First-principles data

Compound & Symmetry & Theory & Result \\
\hline
fcc nickel & - & EAM (force field) & energy relative to the bcc structure -112.0 meV/atom \\
Sr3Pb3Nb4S16 & C2/m & PBEsol & density 4.269 g/cm³; mean distance to the nearest neighbour 2.400 Å; lattice constant a 17.27 Å; lattice constant b 6.774 Å; lattice constant c 12.59 Å; β of the conventional cell 111.0 ° \\